Simulation summary

At the ωB97X-D3(BJ) level, gaseous ScEt3⁺ (doublet, cation of: triethylscandium) shows a shortest centre–ligand Sc–C bond distance of 2.100 Å, a max. central atom-ligand distance d(Sc-C) of 2.527 Å, a smallest C–Sc–C bond angle of 115 degrees and a maximum bond angle θ(C-Sc-C) of 120 degrees.